According to PBEsol, Y2O3 in C2/m has an average ε∞ of 4.502 and a n_avg (long-wavelength limit, mean over directions) of 2.122. When Y2O3 (Ia-3) is measured, the electronic permittivity is 3.64 and the refractive index is 1.92 (at 589 nm). At the PBEsol level, Ca₂Mg₄SSe₅ in P1̄, triclinic shows an average volume per atom of 21.5 Å³/atom. At the PET-OMAD-S (machine-learned potential) level, GaHfS in P4/nmm, tetragonal shows a formation enthalpy of -1.09 eV atom⁻¹. According to r2SCAN+D3(BJ), Au₂P₂S₃Se in P1, triclinic has a formation enthalpy of -0.17 eV atom⁻¹. According to MACE-MPA-0 (machine-learned potential), PPt₅Ti in P4/mmm, tetragonal (+2.25% shear strain between [110] and [001]) has an E_strain of 1.218 meV/atom and a shear stress component of 1.125 GPa. According to HSE06, CsLi₂RbSe₄Zr in P2, monoclinic has a calculated density of 3.713 g/cm³, a mean nearest-neighbour distance of 2.814 Å, a unit-cell edge length a of 6.366 Å, a unit cell dimension b of 6.337 Å, a unit-cell parameter c of 7.682 Å and a β (conventional cell) of 112.7 °. According to PBEsol, Ta2V3 in Fmmm (at 12 GPa) (remark: without LO-TO splitting) has a highest phonon wavenumber at q = 0 (without LO–TO splitting) of 278 cm^-1. At the r2SCAN level, Co₄Rh in I4/m, tetragonal shows an average volume per atom of 11.6 Å³/atom. According to PBEsol+D3, MgP₄ (magnesium tetraphosphide) in P2₁/c, monoclinic has a calculated Eg of 0.26 eV. According to vdW-DF-cx, Rb₂ZnCl₄ (rubidium tetrachlorozincate) in I4/mmm, tetragonal has a Voigt–Reuss–Hill shear modulus of 12.12 GPa, an E_VRH of 31.68 GPa, a stiffness matrix element C11 of 53.58 GPa, a stiffness matrix element C12 of 11.53 GPa and a stiffness matrix element C13 of 15.78 GPa. At the PBEsol+DMFT level, CaCo₂SbSi in I4mm, tetragonal (+1.2% biaxial strain in the (001) plane) shows a largest local d moment surviving at long times in the paramagnet of 0.218 μB, a max. instantaneous d moment of 1.376 μB and a quasiparticle mass renormalization of 1.412. According to PBEsol, Al₈CuTiW₂ in P312, trigonal has a N(E) within ~0.4 eV of EF of 0.561 states/eV per atom, a Voigt–Reuss–Hill shear modulus of 60.89 GPa, an E_VRH of 159.1 GPa, a stiffness matrix element C11 of 198.3 GPa, a stiffness matrix element C12 of 100.3 GPa and a stiffness matrix element C13 of 100.8 GPa.